DFT results

Compound; Space group; System; Theory; Formation energy [eV]
Al2In3ScN6; P3m1; V_N^0 (site 2 of 6), 36-atom supercell, elemental reference states; MACE-MPA-0 (machine-learned potential); 1.23